First-principles data

With PBEsol (partly with r2SCAN force constants) + T-matrix and Boltzmann transport, we obtain for Cu_C in 4H-SiC (4H polytype, quasi-cubic (k) C site, neutral, 3 unpaired electrons, 1e20 defects/cm³) (remark: the same calculation in r2SCAN missed its lab check; leaves out scattering by the defect's spin or reorientation; from a small supercell, whose images affect the defect strongly) a mean defect scattering rate of 2 THz phonons of 0.98 ns⁻¹, a mean defect scattering rate of 3 THz phonons of 19 ns⁻¹, a mean defect scattering rate of 4 THz phonons of 570 ns⁻¹, a mean defect scattering rate of 6 THz phonons of 58 ns⁻¹, a mean defect scattering rate of 8 THz phonons of 120 ns⁻¹ and a mean defect scattering rate of 12 THz phonons of 120 ns⁻¹.